2H-gold, +1.6% (112̄0) biaxial strain / PBE+D3 / electronic DOS in a window of about ±0.2 eV centered on the Fermi energy: 0.306 states/eV per atom / average Fermi velocity: 12.55 10⁵ m/s / average in-plane stress (σ_xx + σ_yy)/2 (tensile > 0): 1.389 GPa
AuGaSe2 in P3m1 / PBE / electronic DOS in a window of about ±0.2 eV centered on the Fermi energy: 0.263 states/eV per atom / average Fermi velocity: 3.585 10⁵ m/s
ordered Sn₀.₂₅Si₀.₇₅C in Pm / PBE / electronic DOS in a window of about ±0.2 eV centered on the Fermi energy: 0.203 states/eV per atom
VNbO4 in I-4m2, -0.5% biaxial strain in the (100) plane / LDA / electronic DOS in a window of about ±0.2 eV centered on the Fermi energy: 0.615 states/eV per atom / electron spin polarization in an energy window around E_F: 88.78 % / maximum atom-resolved spin moment: 1.516 Bohr magnetons
PdNi7 in P2/m / LDA / electronic DOS in a window of about ±0.2 eV centered on the Fermi energy: 1.697 states/eV per atom / electron spin polarization in an energy window around E_F: -78.53 % / maximum atom-resolved spin moment: 0.658 Bohr magnetons
Cl₃Li₂ in R3̄c / AM05 / electronic DOS in a window of about ±0.2 eV centered on the Fermi energy: 1.024 states/eV per atom
ZrWC in Ima2 / PBEsol / electronic DOS in a window of about ±0.2 eV centered on the Fermi energy: 0.462 states/eV per atom
Ag₂MgSnY₂ in P3m1 / LDA / electronic DOS in a window of about ±0.2 eV centered on the Fermi energy: 0.865 states/eV per atom
Fe₃Mn in Pm3̄m, +1% (001) biaxial strain / r²SCAN (remark: doubtful) / electronic DOS in a window of about ±0.2 eV centered on the Fermi energy: 1.478 states/eV per atom / average Fermi velocity: 2.878 10⁵ m/s
WMoN2 in P-3m1, +2% biaxial strain in the (0001) plane / r²SCAN / electronic DOS in a window of about ±0.2 eV centered on the Fermi energy: 0.437 states/eV per atom / average Fermi velocity: 7.221 10⁵ m/s
fluorite-type lutetium dihydride in Fm3̄m, -0.5% (111) biaxial strain / PBEsol / electronic DOS in a window of about ±0.2 eV centered on the Fermi energy: 0.191 states/eV per atom / average Fermi velocity: 7.213 10⁵ m/s / strain energy: 0.469 meV atom⁻¹ / average in-plane stress (σ_xx + σ_yy)/2 (tensile > 0): -1.178 GPa
HfS₄Sn in P4̄m2 / PBE (remark: doubtful) / electronic DOS in a window of about ±0.2 eV centered on the Fermi energy: 0.096 states/eV per atom
C₃Si₃Sn₂ in R3m / SCAN / electronic DOS in a window of about ±0.2 eV centered on the Fermi energy: 0.202 states/eV per atom
molybdenum mononitride in P6₃/mmc, uniaxial strain ε = -1.5% along [0001] / PBE / electronic DOS in a window of about ±0.2 eV centered on the Fermi energy: 0.399 states/eV per atom / strain energy: 4.664 meV atom⁻¹ / uniaxial stress (tension positive): -9.741 GPa
L12 Ni₃Pt, keeping the PtCu₃ lattice / PBEsol / electronic DOS in a window of about ±0.2 eV centered on the Fermi energy: 1.687 states/eV per atom / average Fermi velocity: 2.464 10⁵ m/s / electron spin polarization in an energy window around E_F: -67.62 % / polycrystalline shear modulus in the Voigt-Reuss-Hill approximation: 85.05 GPa / polycrystalline Young's modulus (Hill): 219.8 GPa / elastic tensor component C11: 251.1 GPa
AuGe₂Zn in Pmn2₁ / PBEsol / electronic DOS in a window of about ±0.2 eV centered on the Fermi energy: 0.406 states/eV per atom
ordered Li₀.₅Na₀.₅O in P4/mmm / LDA / electronic DOS in a window of about ±0.2 eV centered on the Fermi energy: 1.977 states/eV per atom / average Fermi velocity: 1.217 10⁵ m/s
Co3Ni4Cu3 in P3m1, -2% biaxial strain in the (0001) plane / r²SCAN / electronic DOS in a window of about ±0.2 eV centered on the Fermi energy: 0.709 states/eV per atom / electron spin polarization in an energy window around E_F: -58.10 % / maximum atom-resolved spin moment: 1.995 Bohr magnetons
CrHf₂N₅Nb₂ in R3m / PBEsol / electronic DOS in a window of about ±0.2 eV centered on the Fermi energy: 0.330 states/eV per atom / maximum atom-resolved spin moment: 2.096 Bohr magnetons
dimolybdenum nitride in R3̄m, uniaxial strain ε = -0.75% along [0001] / LDA / electronic DOS in a window of about ±0.2 eV centered on the Fermi energy: 0.569 states/eV per atom / average Fermi velocity: 4.196 10⁵ m/s
L12 GaPt₃ / LDA / electronic DOS in a window of about ±0.2 eV centered on the Fermi energy: 0.618 states/eV per atom / average Fermi velocity: 3.552 10⁵ m/s
AlAsBiP in Pmm2 / PBE (remark: doubtful) / electronic DOS in a window of about ±0.2 eV centered on the Fermi energy: 0.185 states/eV per atom
CSi7 in P3m1, at 6 GPa / RPBE / electronic DOS in a window of about ±0.2 eV centered on the Fermi energy: 0.104 states/eV per atom
FeMn₂PtZn₄ in Pmmm / PBE / electronic DOS in a window of about ±0.2 eV centered on the Fermi energy: 0.618 states/eV per atom / electron spin polarization in an energy window around E_F: -49.22 % / maximum atom-resolved spin moment: 3.087 Bohr magnetons